Simulation summary

- Cu1 Ni3 Ti4 (space group P2, No. 3): r2SCAN average QTAIM atomic volume of Ti 10.5 Å³, average QTAIM atomic volume of Ni 16.9 Å³, average QTAIM atomic volume of Cu 16.3 Å³
- Ca2InSi2 (space group P4/mbm): r2SCAN ε$_2$ at 0.5 eV excluding the intraband (Drude) term 18, ε$_2$ at 0.75 eV excluding the intraband (Drude) term 27, ε$_2$ at 1 eV excluding the intraband (Drude) term 22, ε$_2$ at 1.25 eV excluding the intraband (Drude) term 25, ε$_2$ at 1.5 eV excluding the intraband (Drude) term 22, ε$_2$ at 2 eV excluding the intraband (Drude) term 14
- Mo6 Ta1 V5 (space group Immm, No. 71): r2SCAN ΔE$_f$ -0.12 eV per atom
- Ba5Mg4In4 (space group I4/m): r2SCAN relative change in magnetic moment per unit volumetric strain, (dM/M)/(dV/V) 3.98, hydrostatic bulk modulus 24.3 GPa
- Mg4IrAg3 (space group P4/mmm): r2SCAN ε$_2$ at 0.5 eV excluding the intraband (Drude) term 85, ε$_2$ at 0.75 eV excluding the intraband (Drude) term 55, ε$_2$ at 1 eV excluding the intraband (Drude) term 38, ε$_2$ at 1.25 eV excluding the intraband (Drude) term 25, ε$_2$ at 1.5 eV excluding the intraband (Drude) term 19, ε$_2$ at 2 eV excluding the intraband (Drude) term 14
- C16H18Cl2O2Sn (space group P-1): HSE06 calculated band-gap energy 4.25 eV
- Cs1 Cu1 La2 S3 Se1 (space group Cmcm, No. 63): r2SCAN+rVV10 average QTAIM atomic volume of Cs 34.9 Å³, average QTAIM atomic volume of La 21.6 Å³, average QTAIM atomic volume of Cu 14.7 Å³, average QTAIM atomic volume of Se 32.5 Å³, average QTAIM atomic volume of S 31.8 Å³
- H1 K1 O5 Si2 (space group Pnma, No. 62): r2SCAN energy offset between the first and second valence bands 0.00 eV
- Au1 Ba2 Rh1 Zn6 (space group Fm-3m, No. 225): r2SCAN abs. cross section per particle volume (small sphere in water, 400–700 nm) 12 μm²/μm³, abs. cross section per particle volume (small sphere in water, 700–1350 nm) 7.6 μm²/μm³
- Mg1 Ni5 P1 (space group P4/mmm, No. 123): r2SCAN EFG tensor eigenvalue V$_{zz}$ for Mg -0.19 ×10²¹ V/m², magnesium electric field gradient (EFG) asymmetry parameter 0.00, magnitude of e²qQ/h at the Mg site 0.902 MHz, highest Mg NQR frequency 0.270 MHz, EFG tensor eigenvalue V$_{zz}$ for P 1.95 ×10²¹ V/m², phosphorus electric field gradient (EFG) asymmetry parameter 0.00
- Cs2 F6 K1 Mo1 (space group Fm-3m, No. 225): r2SCAN+U electron occupation of the 2p subshell per fluorine atom 5.7, VBM-referenced center of mass of the occupied F 2p partial DOS -4.01 eV
- BiF3 (space group P-3c1): GW (G₀W₀@r2SCAN) calculated band-gap energy 7.95 eV
- Cu1 Zn3 Zr1 (space group P2$_1$/m, No. 11): r2SCAN magnitude of e²qQ/h at the Cu site 10.6 MHz, highest Cu NQR frequency 5.28 MHz
- Au1 C1 Ir1 La2 (space group P4/mmm, No. 123): r2SCAN N(E$_F$) 0.41 per eV per atom
- Co7 Ir3 (space group C2/m, No. 12): r2SCAN N(E$_F$) 0.82 per eV per atom
- Cu6 Ge1 In1 (space group P-6m2, No. 187): r2SCAN compression modulus 132 GPa